Calculated properties

When a neutral K-site vacancy (VK) (site 1 of 2) in K₃Nb₂O₉Ti [P-3m1] (30 atoms/cell) is calculated with DFT-r2SCAN, the mean outward relaxation of the nearest neighbours around the defect is 0.008 Å and the maximum displacement of a host atom from its unrelaxed position is 0.119 Å.
We ran DFT-r2SCAN on a neutral Al-on-Ga antisite defect (AlGa) in Al₂GaIn₂N₅ [I-4m2] (50 atoms/cell) and found that its mean outward relaxation of the nearest neighbours around the defect is -0.052 Å and its maximum displacement of a host atom from its unrelaxed position is 0.052 Å.
We ran DFT-r2SCAN on a neutral Br-on-N antisite defect (BrN) in Br₂Li₅N [Immm] (40 atoms/cell) and found that its mean outward relaxation of the nearest neighbours around the defect is 0.511 Å and its maximum displacement of a host atom from its unrelaxed position is 0.966 Å.
When a neutral Mn-site vacancy (VMn) (8-fold site) in Mn₃Ti₂W [P4/mmm] (24 atoms/cell) is calculated with DFT-r2SCAN, the mean outward relaxation of the nearest neighbours around the defect is -0.049 Å and the maximum displacement of a host atom from its unrelaxed position is 0.056 Å.
We ran DFT-r2SCAN on a neutral As-on-Sn antisite (site 3 of 3) in Ba2Au3Sn4As [P-4m2] (30-atom cell) and found that its mean outward relaxation of the nearest neighbours around the defect is -0.055 Å and its maximum displacement of a host atom from its unrelaxed position is 0.155 Å.
When a neutral Mo-site vacancy (VMo) in Cu₂MoTi₅ [I4/mmm] (32 atoms/cell) is calculated with DFT-r2SCAN, the mean outward relaxation of the nearest neighbours around the defect is -0.053 Å and the maximum displacement of a host atom from its unrelaxed position is 0.111 Å.
When a neutral Ge-site vacancy (VGe) (site 3 of 9) in Ge₉Si₇ [Cm] (48 atoms/cell) is calculated with DFT-r2SCAN, the mean outward relaxation of the nearest neighbours around the defect is -0.247 Å and the maximum displacement of a host atom from its unrelaxed position is 0.262 Å.
We ran DFT-r2SCAN on a neutral Cd-site vacancy (VCd) in As₂CdSn [P-4m2] (32 atoms/cell) and found that its mean outward relaxation of the nearest neighbours around the defect is -0.340 Å and its maximum displacement of a host atom from its unrelaxed position is 0.373 Å.
We ran DFT-r2SCAN on a neutral Pd-site vacancy (VPd) (site 1 of 4) in Fe₂MgPd₉ [P4/mmm] (48 atoms/cell) and found that its mean outward relaxation of the nearest neighbours around the defect is -0.031 Å and its maximum displacement of a host atom from its unrelaxed position is 0.070 Å.
When a neutral Cl-site vacancy (VCl) in Cl₂CuO₂Sr₂ [I4/mmm] (35 atoms/cell) is calculated with DFT-r2SCAN, the mean outward relaxation of the nearest neighbours around the defect is -0.025 Å and the maximum displacement of a host atom from its unrelaxed position is 0.129 Å.
We ran DFT-r2SCAN on a neutral Pt vacancy (8-fold site) in Y2HfPt3Si4 [P-4m2] (30-atom cell) and found that its mean outward relaxation of the nearest neighbours around the defect is 0.004 Å and its maximum displacement of a host atom from its unrelaxed position is 0.105 Å.
We ran DFT-PBEsol on a neutral Fe-on-vanadium antisite defect (Fe_V) in FeO₄V [I-4m2] (24 atoms/cell) and found that its mean outward relaxation of the nearest neighbours around the defect is 0.002 Å and its maximum displacement of a host atom from its unrelaxed position is 0.068 Å.
When a neutral Ba-site vacancy (VBa) (20-fold site) in Au₂Ba₃In₇ [C2/m] (36 atoms/cell) is calculated with DFT-PBEsol, the mean outward relaxation of the nearest neighbours around the defect is -0.026 Å and the maximum displacement of a host atom from its unrelaxed position is 0.116 Å.
We ran DFT-HSE06 on a neutral B-on-Fe antisite in FeB2O4 [C2/c] (28-atom cell) (remark: not the ground state) and found that its mean outward relaxation of the nearest neighbours around the defect is -0.027 Å and its maximum displacement of a host atom from its unrelaxed position is 0.252 Å.
When a neutral Co-on-Au antisite defect (CoAu) (8-fold site) in Au₂CoInPd [P3m1] (30 atoms/cell) is calculated with DFT-r2SCAN, the mean outward relaxation of the nearest neighbours around the defect is -0.055 Å and the maximum displacement of a host atom from its unrelaxed position is 0.155 Å.
When a neutral Sb-site vacancy (VSb) (site 1 of 4) in Sb₈Se₃ [C2/m] (44 atoms/cell) is calculated with r2SCAN+D3(BJ), the mean outward relaxation of the nearest neighbours around the defect is -0.066 Å and the maximum displacement of a host atom from its unrelaxed position is 0.541 Å.